Calculated properties

crystal  space group  case  method  remark  result
C2H2(ads) → 2 CH(ads) on Ru(10-15)  -  -  r2SCAN+rVV10//rev-vdW-DF2  the same calculation in rev-vdW-DF2 missed its lab check  forward activation barrier from the adsorbed reactant 1.11 eV; apparent activation energy relative to the gas-phase reactant -2.54 eV
amorphous phase of In-Ga-Zn-O with 1:1:2 cation stoichiometry  -  O atom (bonded to 1 In, 1 Ga and 2 Zn; 3.35 Å from the defect) at an O vacancy (charge 0; the missing O was bonded to 1 Ga and 3 Zn; nearest metals Ga at 1.4 Å, Zn at 1.7 Å, Zn at 2.0 Å, Zn at 2.2 Å and In at 2.9 Å)  LAK on r2SCAN geometries  such values missed their lab check; a learned potential made the glass  C_Q(¹⁷O) 1.62 MHz
4H-SiC  -  interstitial Co (Co(i)) diffusion, path: the lowest for long-range travel within one plane, charge 0  r2SCAN  the supercell may bias an open shell's anisotropy; a doubtful electronic state; not checked against measurements  Em(ΔV/V0 = -1.5%, hydrostatic strain) 1.986 eV; Em(ΔV/V0 = +1.5%, hydrostatic strain) 1.730 eV; Em at +2% biaxial (001) in-plane strain 1.464 eV; migration energy at -1% strain under uniaxial stress along [100], most favorable orientation 1.833 eV; migration energy at +1% strain under uniaxial stress along [100], most favorable orientation 1.726 eV
HfZrO4 (hafnium zirconium oxide)  Pc, monoclinic  nearest-neighbor Si(Hf)–O(i) pair, polar orthorhombic phase, Hf and Zr in alternate (001) planes, charge 0, atom: Si with 6 O at 1.74 to 1.89 Å, part of the defect  r2SCAN  -  ground-state partial charge on silicon from Bader analysis 3.20 e
Pca2₁ Hf0.5Zr0.5O2 with 6.25% Sc on cation sites, compensated by vacancies on 1.56% of O sites  -  (111) film at +3% biaxial strain, one quasi-random Hf15Zr15Sc2O63 cell, lowest unconstrained path found for polarization reversal in 32 formula units  r2SCAN  not checked against measurements  ferroelectric switching barrier 12.7 meV per formula unit
NiSi (nickel silicide)  Pnma, orthorhombic  Mo(i) center  PBEsol on r2SCAN geometries  not checked against measurements; it pushes an atom of Ni off its site  heat of solution of Mo from bulk molybdenum 2.19 eV
gaseous FeI  -  name: iron monoiodide  ωB97M-V without VV10//ωB97X-D3(BJ)  not checked against measurements; a ground state's spin is unsure  mean static electronic polarizability ⟨α⟩ 11.8 Å3
adsorbed layer of chlorine atoms on the Si termination of TiSi(210) (lattice constants a > c > b)  -  0.97 nm² cell  rev-vdW-DF2  not checked against measurements  integral formation energy per adsorbate at 8.2 nm⁻², referred to gaseous Cl2 -2.01 eV; integral formation energy per adsorbate at 10.3 nm⁻², referred to gaseous Cl2 -1.76 eV
aqueous equilibrium [MoO2(HPO4)(OH)(H2O)2]⁻ ⇌ [MoO2(PO4)(OH)(H2O)]²⁻ + H2O + H⁺  -  ligand, in any protonation state: phosphate  r2SCAN-D4/SMD//B3LYP-D4 with 12 explicit outer waters  the same calculation in ωB97M-V/SMD missed its lab check; the method's mean absolute error on like measurements is 2.6 log units  −log₁₀ Ka (T = 25 °C) 5.0
O2 adsorbed on Ir(111) precovered with 1.9 acac per nm²  -  1.61 nm² cell, acac: acetylacetonate  rev-vdW-DF2  this method missed its lab check on clean surfaces; an adsorbed state may be short-lived  binding energy to the surface (negative if bound) -1.88 eV
gas-phase DEA reaction C2F5CH=CH2 + e⁻ → CF3CF2CHCH + H⁻  -  parent molecule: 3,3,4,4,4-pentafluoro-1-butene  ωB97M-V//ωB97X-D3(BJ)  not checked against measurements  thermodynamic threshold energy at 0 K 4.04 eV
WO2Cl2 + Si2H6 → W(SiH3O)2Cl2 (addition, gas phase)  -  -  transition-state theory with Eckart tunneling on r2SCAN-D4//ωB97X-D3(BJ)  not checked against measurements; spin-contaminated; needs a change of spin, so may be far slower; may be far slower at low pressure; a path in another spin may be far faster; strong spin-orbit coupling is left out  base-10 logarithm of the bimolecular rate constant in cm³ molecule⁻¹ s⁻¹ for the singlet path at 100 °C in the high-pressure limit -39.9; base-10 logarithm of the bimolecular rate constant in cm³ molecule⁻¹ s⁻¹ for the singlet path at 200 °C in the high-pressure limit -34.6; base-10 logarithm of the bimolecular rate constant in cm³ molecule⁻¹ s⁻¹ for the singlet path at 300 °C in the high-pressure limit -31.1; base-10 logarithm of the bimolecular rate constant in cm³ molecule⁻¹ s⁻¹ for the singlet path at 400 °C in the high-pressure limit -28.6
gas-phase dissociative ionization e⁻ + Se(tBu)Cl → Se(tBu)⁺ + Cl + 2 e⁻  -  -  ωB97M-V//ωB97X-D3(BJ)  not checked against measurements  thermodynamic threshold energy at 0 K 11.14 eV
the reaction CH3C(CH2)CH3* + O* → CH3C(CH2)CH2* + OH* on Mo(321)  -  -  harmonic transition-state theory on optB88-vdW//rev-vdW-DF2  the same calculation in rev-vdW-DF2 missed its lab check on barriers  log10(kf/s⁻¹) at 200 °C, per site at unit coverages 0.9; log10(kf/s⁻¹) at 300 °C, per site at unit coverages 2.9; log10(kf/s⁻¹) at 400 °C, per site at unit coverages 4.3; 300 °C reverse rate constant per site at unit coverages, log10(k/s⁻¹) 2.1
wurtzite GaN co-doped with Sr (12.5% of cation sites) and Sn (12.5% of cation sites)  -  stress-free, one quasi-random Ga36Sr6Sn6N48 cell  LDA  the same calculation in r2SCAN+rVV10 missed its lab check; the gap is narrow, which makes responses unsure  ε∞ perpendicular to c 6.70; electronic contribution-only relative permittivity ε∞,33, 3 ∥ c 6.93
InGaZnO4 (amorphous, quench rate = 3 K/ps)  -  O atom (bonded to 2 In and 1 Ga; 2.42 Å from the defect) at interstitial H (charge +1; as a hydroxyl; nearest metals In at 2.5 Å, In at 2.7 Å, In at 2.7 Å, Zn at 2.7 Å and Ga at 2.7 Å)  LAK on r2SCAN geometries  such values missed their lab check; a learned potential made the glass  C_Q(¹⁷O) 4.72 MHz
GaN (gallium nitride)  -  nearest-neighbor In(Ga)–H(i) pair, charge +1, Cs symmetry, local vibrational mode: the 2nd highest of 6, a bend or wag of H across its bond to N  RPBE at r2SCAN's lattice  -  ν_harm 890 1/cm
amorphous SiO2 with 4.1 OH/nm²  -  reaction [C6H4N3]* + Mo(CO)6 → [C6H4N3]Mo(CO)5* + CO at a full inhibitor layer of benzotriazole (bound by benzotriazole + OH* → C6H4N3* + H2O; 2.1 per nm²), 1.45 nm² cell  r2SCAN+rVV10  not checked against measurements; one patch of a glass that a learned potential made; the slab has a lower form  energy of the adsorbed products relative to the separated reactants -0.07 eV; reaction energy from the separated reactants to the separated products 0.10 eV
reaction AlCl3(C2H4)(g) → AlCl3(g) + C2H4(g)  -  -  CCSD(T)//ωB97X-D3(BJ)  not checked against measurements  ΔE_diss(0 K) 0.50 eV
the aqueous equilibrium [TiOF2(OH)2]²⁻ + HF ⇌ [TiOF3(OH)]²⁻ + H2O  -  -  ωB97M-V/SMD//B3LYP-D4 with 12 explicit outer waters  not checked against measurements, and ωB97M-V/SMD's mean absolute error on binding constants is 1.8 log units  log Keq at 25 °C 7.2; standard Gibbs free energy of reaction at 25 °C -41.0 kJ mol⁻¹
thermal ALD of TiAl on Al-terminated γ-TiAl(110) from Ti(N(CH3)2)3Cp, then Al(N(CH3)2)3, then H2  -  doses: 10 Pa for 2 s then 100 Pa for 10 s then 100 Pa for 10 s, with 5 s purges  a mean-field microkinetic model on r2SCAN+rVV10//rev-vdW-DF2 (worse than guessing on published processes)  this model missed its lab check; the model has no sink for the precursor's carbon, so any that stays limits growth; saturation is unsure, as dense layers rebuild the surface; the slab's lower magnetic state isn't used; no growth of TiAl, with solid TiC favoured; that may be false, as this functional puts deposition too far uphill  net Al gain per ALD cycle at a substrate temperature of 100 °C 0.00 atoms/nm²; net Ti gain per ALD cycle at a substrate temperature of 100 °C 0.00 atoms/nm²
one Fe atom on free-standing monolayer 1H-MoS2 with Re in place of one Mo  -  where it lands, in a periodic sheet of 81 atoms  r2SCAN+rVV10  -  HOMO energy relative to the vacuum level on the atom's side -4.84 eV; LUMO energy relative to the vacuum level on the atom's side -4.22 eV
amorphous HfSiO4  -  reaction Si-O + H2 → Si-H + H-O of one molecule with one Si-O bond, at one 1.62 Å bond picked as typical, with the attacked Si bonded to 4 O, and the leaving O to 2 Si at an angle of 133° to the bond  PBE0-D3(BJ) on r2SCAN+rVV10 geometries  a learned potential made the glass  calculated band gap at Γ of the host cell before the molecule is added 6.57 eV; calculated reactant-state energy gap of the cell at the Gamma point (molecule alongside) 6.58 eV; calculated Eg (Γ point, TS) 5.94 eV; calculated cell bandgap at the Γ point after the reaction 6.50 eV
hydroxylated monoclinic HfO2(-111) with terminal and bridging OH densities of 2.3 and 2.3 nm⁻² respectively  -  gain peak (mostly the C-O stretch of CO bonded to Mo; the lower in wavenumber of 2 such) in the infrared difference spectrum (after less before, reacting groups only, field normal to the surface, 20 cm-1 line width) of the step Mo(CO)6 → Mo(CO)5* + CO, 1.3 nm² cell  r2SCAN+rVV10  such values missed their lab check in r2SCAN+rVV10; the product may have lower forms  ν̃_harm 2034 1/cm